Simulation summary

DFT-r2SCAN gives Y₂MnFeO₆ (P2₁/c) a density of 5.69 g/cm³, an energy above competing phases of 6 meV/atom and a cohesive energy of 6.23 eV/atom.

r²SCAN+rVV10 predicts that GaGeBi₂ (P6₃/mmc) has a density of 8.47 g/cm³, an energy above competing phases of 198 meV/atom, a cohesive energy of 2.85 eV/atom and a states at Fermi level of 0.29 per eV per atom.

DFT-r2SCAN gives KSnSb (P6₃mc) a density of 4.20 g/cm³ and a cohesive energy of 2.64 eV/atom.

DFT-r2SCAN gives SiB3N4 (R-3m) a density of 2.40 g/cm³, an energy above competing phases of 150 meV/atom and a cohesive energy of 6.46 eV/atom.

DFT-r2SCAN gives antiperovskite Ca₃BiN a density of 4.88 g/cm³ and an energy above competing phases of -126 meV/atom.

DFT-r2SCAN gives KPtTe3 (P21/c) (no spin) a density of 6.29 g/cm³, a cohesive energy of 3.28 eV/atom and a states at Fermi level of 0.086 per eV per atom.

DFT-r2SCAN gives Co6Ni6H5 (P-3m1) a density of 8.59 g/cm³, an energy above competing phases of 34 meV/atom, a cohesive energy of 3.98 eV/atom and a states at Fermi level of 0.47 per eV per atom.

r²SCAN+U gives CaCuO2 (P4/mmm) a density of 4.82 g/cm³ and an energy above competing phases of 13 meV/atom.

r²SCAN+rVV10 predicts that BiCr2I3 (C2/m) has a density of 6.10 g/cm³, a cohesive energy of 2.73 eV/atom and a states at Fermi level of 0.566 per eV per atom.

DFT-r2SCAN gives Li₄RhH₄ (I4/m) a density of 2.81 g/cm³, an energy above competing phases of -14 meV/atom, a cohesive energy of 2.80 eV/atom and a states at Fermi level of 0.13 per eV per atom. Experiment gives Li4RhH4 (I4/m) a density of 2.707 g/cm³ (tetragonal, single crystal, single-crystal X-ray diffraction).

r²SCAN+rVV10 predicts that YReNSeF2 (P-1) has a density of 6.82 g/cm³, an energy above competing phases of 89 meV/atom and a cohesive energy of 5.92 eV/atom.

DFT-r2SCAN predicts that Ru4C (R-3m) has a density of 11.45 g/cm³, an energy above competing phases of 277 meV/atom, a cohesive energy of 6.28 eV/atom and a states at Fermi level of 0.94 per eV per atom.

r²SCAN+rVV10 predicts that BaB₂C₂ (I4/mcm) has a density of 4.61 g/cm³ and a cohesive energy of 6.37 eV/atom.

r²SCAN+rVV10 predicts that Si3BP5 (P3m1) has a density of 2.68 g/cm³, an energy above competing phases of 103 meV/atom, a cohesive energy of 4.42 eV/atom and a states at Fermi level of 0.06 per eV per atom.

r²SCAN+D4 gives CdSb₄S₄ (P3̄m1) a density of 5.18 g/cm³, an energy above competing phases of 71 meV/atom and a states at Fermi level of 0.03 per eV per atom.

DFT-r2SCAN predicts that CoZnB (C2/m) has a density of 7.57 g/cm³, an energy above competing phases of 38 meV/atom, a cohesive energy of 4.28 eV/atom and a states at Fermi level of 0.28 per eV per atom.

DFT-r2SCAN predicts that RuIrO₃ (P1) has a density of 10.28 g/cm³, an energy above competing phases of 75 meV/atom, a cohesive energy of 5.32 eV/atom and a states at Fermi level of 0.47 per eV per atom.

DFT-r2SCAN predicts that iron(II) telluride (P6₃/mmc) has a density of 7.28 g/cm³ and a states at Fermi level of 0.675 per eV per atom. Experiment gives FeTe (P4/nmm) a density of 6.8 g/cm³.

DFT-r2SCAN gives BaLaO2 (P2/m) a density of 5.82 g/cm³, an energy above competing phases of 113 meV/atom, a cohesive energy of 5.80 eV/atom and a states at Fermi level of 0.16 per eV per atom.

r²SCAN+rVV10 gives BiInS2 (P21/m) a density of 6.24 g/cm³, an energy above competing phases of 26 meV/atom, a cohesive energy of 3.37 eV/atom and a states at Fermi level of 0.13 per eV per atom.

DFT-r2SCAN gives Hf₃Zn₂ (I4/mmm) a density of 11.78 g/cm³, an energy above competing phases of 1 meV/atom, a cohesive energy of 4.62 eV/atom and a states at Fermi level of 0.49 per eV per atom.

DFT-r2SCAN gives In₇Si₂ (P2₁/m) a density of 6.19 g/cm³, a cohesive energy of 2.90 eV/atom and a states at Fermi level of 0.31 per eV per atom.

r²SCAN+U gives LiNi2O(PO4) (Cc) a density of 4.24 g/cm³ and an energy above competing phases of 126 meV/atom.

DFT-r2SCAN predicts that TcAlC2 (P63/mmc) has a density of 6.60 g/cm³, an energy above competing phases of 307 meV/atom and a cohesive energy of 6.21 eV/atom.